r2SCAN gives TiNb2Si6 [C222] a permittivity at 633 nm (ε1) of 17 and a permittivity at 633 nm (ε2) of 17. r2SCAN predicts that Sc4Ga3Sn [Pmm2] has a permittivity at 633 nm (ε1) of 1.1 and a permittivity at 633 nm (ε2) of 14. r2SCAN predicts that BaSr₃Ag [Pm3̄m, no. 221] has a permittivity at 633 nm (ε1) of -4.5 and a permittivity at 633 nm (ε2) of 7.6. r2SCAN predicts that BaPdIn4 [Cmcm] has a permittivity at 633 nm (ε1) of -15 and a permittivity at 633 nm (ε2) of 16. r2SCAN gives V₃WRu₂ [Cmmm, no. 65] a permittivity at 633 nm (ε1) of 5.6 and a permittivity at 633 nm (ε2) of 35. r2SCAN predicts that Sc₂AgGa₉ [P4/mmm, no. 123] has a permittivity at 633 nm (ε1) of -26 and a permittivity at 633 nm (ε2) of 36. r2SCAN predicts that D019 YMg₃ has a permittivity at 633 nm (ε1) of -12 and a permittivity at 633 nm (ε2) of 18. r2SCAN gives HfPd₇Ge₂ [I4/mmm, no. 139] a permittivity at 633 nm (ε1) of 13 and a permittivity at 633 nm (ε2) of 31. r2SCAN predicts that Ta₂SeS₂ [P2₁/m, no. 11] has a permittivity at 633 nm (ε1) of 8.5 and a permittivity at 633 nm (ε2) of 5.5. r2SCAN predicts that Ta₂Ru₅ZnB₂ [P4/mbm, no. 127] has a permittivity at 633 nm (ε1) of 16 and a permittivity at 633 nm (ε2) of 25. r2SCAN gives Sr₂PdZn₃Sn₄ [P4̄m2, no. 115] a permittivity at 633 nm (ε1) of 2.1 and a permittivity at 633 nm (ε2) of 16. r2SCAN gives FePd₆Cu [P4/mmm, no. 123] a permittivity at 633 nm (ε1) of -16 and a permittivity at 633 nm (ε2) of 25. r2SCAN+rVV10 predicts that La3Te4 [I-43d] has a permittivity at 633 nm (ε1) of 11 and a permittivity at 633 nm (ε2) of 2.0. r2SCAN predicts that Nd₂NiB₁₀ [Pbam, no. 55] has a permittivity at 633 nm (ε1) of 4.3 and a permittivity at 633 nm (ε2) of 14. r2SCAN predicts that ScNi2Al5 [Immm] has a permittivity at 633 nm (ε1) of -1.4 and a permittivity at 633 nm (ε2) of 32. r2SCAN predicts that Ti₂AuGa₃ [Imm2, no. 44] has a permittivity at 633 nm (ε1) of 6.0 and a permittivity at 633 nm (ε2) of 19.